Calculated properties

r²SCAN predicts that Cl substituting for Si at the coincidence interface of tetragonal MoSi2(110) with N-terminated WC-type TaN(0001) (substituting on the most open Si site, one solute atom per 0.71 nm², matched at 4:9 surface cells, rotated by 0.1°, TaN strained by 2.8% and 2.5%) (remark: not checked against measurements; an idealized interface, with no sites tried inside the TaN) has a segregation energy relative to a substitutional site in bulk MoSi2 (negative = favorable segregation) of -2.92 eV.
r²SCAN predicts that C on the Si site at the tetragonal MoSi2(110)/Ti(0001) coincidence interface (A = 0.71 nm² per solute, coincidence lattice of 4:9 surface meshes, azimuthal rotation 0.1°, Ti strained by 2.8% and 2.5%) (remark: not checked against measurements; an idealized interface, with no sites tried inside the Ti; a lower structure may exist; a lower, rearranged form isn't counted; the solute relaxes over 1 Å off that site) has a lowest segregation energy, referenced to a substitutional site in bulk MoSi2 (negative values favour segregation) of -2.34 eV.